First-principles data

Within binary-encounter-Bethe (BEB) theory on G0W0 levels//ωB97X-D3(BJ), gaseous LiCl (name: lithium chloride) (remark: not checked against measurements) is found to have an electron kinetic energy at the ionisation cross-section peak (E_peak) of 54 eV.

Oxygen-site silicon in rutile GeO2 (space group P4_2/mnm) was studied in r²SCAN, where its distance between Si and its nearest neighbor O in the +6 charge state equals 1.68 Å and its off-center distance of the Si dopant, charge state +6 equals 1.57 Å.

CoCp(CO)2 adsorbed on hydroxylated monoclinic HfO2(001), with 7.6 bridging OH per nm² (coverage 0.95 per nm², intact) was studied in r2SCAN+rVV10, where its net Bader charge of the adsorbate equals 0.04 e and its vacuum level shift ΔE_vac due to adsorption equals -0.95 eV.

An O atom (bonded to 4 In; 3.07 Å from the defect) at an O vacancy holding one H (charge +1; as H on metal; the missing O was bonded to 3 In and 1 Ga; nearest metals Ga at 1.8 Å, In at 2.2 Å, In at 2.3 Å, In at 2.8 Å and Ga at 3.4 Å) in indium gallium oxide (amorphous, 3 In per 1 Ga) was studied in LAK on r2SCAN geometries (remark: such values missed their lab check; a learned potential made the glass), where its ¹⁷O NMR quadrupolar coupling parameter C_Q equals -2.26 MHz.

Within HSE06 ΔSCF, an O atom (bonded to 1 N at 1.26 Å and 1 Zn at 2.10 Å with an angle of 108°; bonded to the added N; 1.7 Å into the amorphous InGaZnO4 from the interface) at an O vacancy with added N (charge +5; 0.9 Å into the amorphous InGaZnO4 from the interface) in a stack of a-SiO2/a-InGaZnO4 stack (remark: atoms' shifts narrowly missed their lab check; one small model of the interface; includes a wider rearrangement of the stack; an unsure alignment; atoms move off their sites) is found to have an O 1s chemical shift from the average binding energy in the bulk-like region of the amorphous InGaZnO4 in the absence of the defect of 3.22 eV.

self-trapped holes (a peroxide at charge +2) in amorphous Ga-Zn oxide (Ga:Zn = 1:5) (on atoms within a few Å of an O site at the top of the valence band, originally bonded to Zn at 1.90 Å, Zn at 1.98 Å, Zn at 1.98 Å, Zn at 2.01 Å) was studied in HISS (remark: a learned potential made the glass; not checked against measurements, and a related check on crystals missed; one site in one model), where its (2+/0) defect level below the bottom of the conduction band equals 2.22 eV and its (2+/0) defect level above the top of the valence band equals 1.20 eV.

Within ωB97M-V/SMD//B3LYP-D4, the second reaction intermediate (IM2) in the aqueous-phase Si–O scission of the SiO2 model cluster Si(OSiH3)(OH)2-OSiH3 by H3PO4 (6 further explicit waters, etchant at 1 mol/L, associative path; at this point: adduct) is found to have a Wiberg bond index of the Si–O bond to the leaving group of 0.37, a q_IAO(central Si) of 1.87 e and an IAO partial charge of the leaving oxygen atom of -0.83 e.

An O atom (bonded to 2 Ga and 1 Zn; 2.48 Å from the defect) at an O vacancy holding one H (charge -1; as H on metal; the missing O was bonded to 2 Ga and 1 Zn; nearest metals Ga at 1.5 Å, Ga at 1.7 Å, Zn at 2.3 Å, Ga at 3.2 Å and Ga at 3.3 Å) in amorphous indium gallium zinc oxide with an atomic ratio of In:Ga:Zn = 1:3:2 was studied in LAK on r2SCAN geometries (remark: such values missed their lab check; a learned potential made the glass; metals trap two of the electrons, and in HSE06 such forms are almost never as stable as charge +1), where its ¹⁷O NMR quadrupolar coupling parameter C_Q equals 4.77 MHz.

Within r2SCAN-D4/SMD//B3LYP-D4, HF2⁻-mediated Si–O bond scission in aqueous Si(CH2CH2CF3)(CH3)2-OSiH3 (a molecular model of a silylated oxide or low-dielectric-constant film) (3 extra explicit H2O, [etchant] = 1 M, associative pathway) (remark: this method missed its lab check) is found to have a Gibbs free energy of the reactant complex relative to the separated reactants at 25 °C of 33.0 kJ mol⁻¹, a Gibbs activation energy ΔG‡ of TS1 measured from the separate reactants (2 H transfers with formation of the Si-F bond, 25 °C) of 84.2 kJ mol⁻¹, a G(adduct intermediate) − G(separated reactants) at 25 °C of 77.9 kJ mol⁻¹, a free energy of the second transition state (Si–O bond breaking and hydrogen transfer) with respect to the isolated reactants at 25 °C of 82.2 kJ mol⁻¹ and a ΔG of the product complex vs. separated reactants (25 °C) of 25.5 kJ mol⁻¹.

Within PBEsol on HSE06 geometries, zirconium-site yttrium in ordered Hf0.5Zr0.5O2 (space group Pc) (polar orthorhombic phase, Hf and Zr on alternating (001) planes, +1 charge state, spin S = 1, ≈C1 symmetry) (remark: a lower, rearranged state exists) is found to have a spin population summed over all Hf atoms of -0.04 electrons, a spin population summed over all O atoms of 2.07 electrons, a spin population summed over all Y atoms of 0.00 electrons and a spin population summed over all Zr atoms of -0.03 electrons.

Within HSE, an O vacancy plus H close to the interface between monoclinic-phase HfO2(001) and amorphous SiO2 (defect depth 5.9 Å from interface 1, host m-HfO2) (remark: one site in one model; the passivant doesn't stay bonded at the defect; its depth differs with its charge; not checked against measurements) is found to have a binding energy E_b referenced to an isolated H atom, positive for a bound state, with the defect charge unchanged at +2 of 1.27 eV and a binding energy (positive if bound) relative to a free H atom (Fermi level at the VBM of monoclinic HfO2) of 4.73 eV.

The band of the antisymmetric deformation of CH3 bonded to N (mixed with the umbrella of CH3 bonded to N; the lower in wavenumber of 2 such; one mode per cell) at the reacting site after the step SiMe3(NMe2) → SiMe3* + NMe2* on pristine m-ZrO2(-111) surface (cell area 1.3 nm²) was studied in rev-vdW-DF2 (remark: not checked against measurements; the product may have lower forms), where its infrared intensity I_⊥ (per cell, field perpendicular to the surface plane) equals 2.5 km/mol.

Within PBEsol ΔSCF on r2SCAN+rVV10 geometries, a Ti atom (in C6H16N2Ti; bonded to 2 N, and to 2 O of the surface) of the adsorbed product of the step O-H* + O-Ti(NEtMe)3* → (O)2Ti(NEtMe)2* + HNEtMe (earlier: Ti(NEtMe)4 binds at O-H and loses NEtMe as HNEtMe) on hydroxylated anatase TiO2(001) surface (4.7 terminal OH/nm²) (θ = 0.78 nm⁻²) (remark: its lab check passed, but had no case like this; the real surface's full reconstruction is left out; its calibration, in a metal, may not carry over; the product may have lower forms; less sure for a transition metal in a compound) is found to have an E_B(Ti 2p3/2) (adsorbate-free surface E_vac = 0, calibrated to one experimental line) of 461.52 eV.

gaseous LaCp3 (name: tris(cyclopentadienyl)lanthanum) was studied in binary-encounter-Bethe (BEB) theory on G0W0 levels//ωB97X-D3(BJ) (remark: not checked against measurements), where its total electron impact ionisation cross-section at 50 eV equals 41.4 Å², its total electron impact ionisation cross-section at 70 eV equals 43.1 Å², its total electron impact ionisation cross-section at 100 eV equals 41.3 Å², its total electron impact ionisation cross-section at 200 eV equals 32.1 Å², its total electron impact ionisation cross-section at 500 eV equals 18.6 Å² and its total electron impact ionisation cross-section at 1000 eV equals 11.2 Å².

N replacing O near the interface of an amorphous HfO2 layer on amorphous In2O3 (distance from interface 1 into the amorphous In2O3: 2.3 Å) was studied in HISS (remark: one site in one model; a metastable level in HSE06; includes a wider rearrangement of the stack; its depth differs with its charge; the same calculation in HSE06 missed its lab check), where its thermodynamic transition level ε(+6/+5) relative to the valence band maximum of amorphous In2O3 equals 1.74 eV.

A Ga atom (bonded to 5 O; 2.84 Å from the defect) at interstitial H (charge +1; as a hydroxyl; nearest metals Ga at 2.4 Å, Ga at 2.4 Å, Ga at 2.8 Å, Ga at 3.0 Å and Ga at 3.1 Å) in amorphous Ga-Zn oxide (Ga:Zn = 5:1) was studied in HSE06 on r2SCAN geometries (remark: such values missed their lab check; a learned potential made the glass), where its ⁷¹Ga quadrupolar coupling constant C_Q equals 21.7 MHz.